DFT results

Within r²SCAN ΔSCF on r²SCAN+rVV10 geometries, a C atom (bonded to 3 H and C; one of 3 alike) of intact adsorbed tBuCOOH on Ru(0001) with one hcp-bound O atom per four top-layer Ru atoms (2×2 periodicity) (0.99 nm⁻² coverage) (remark: not checked against measurements) is found to have an initial-state part of the C 1s shift (relative to C bonded to 3 H and C in gaseous tBuCOOH, a mean over 3 such atoms, after adding the adsorbate-free surface's work function) of 0.89 eV.
Within optB86b-vdW on r²SCAN geometries, Ca migration by the vacancy mechanism in RhAl in Pm-3m (on Al's site, paired with a vacancy of Al, rich limits set by the pure elements or spontaneous vacancies, ignoring other compounds) (remark: the same calculation in r2SCAN missed its lab check; an upper bound; diffusion in real samples may be far faster) is found to have an activation energy of diffusion with equilibrium vacancies, Rh-rich of 1.89 eV and an activation energy of diffusion with equilibrium vacancies, Al-rich of 3.62 eV.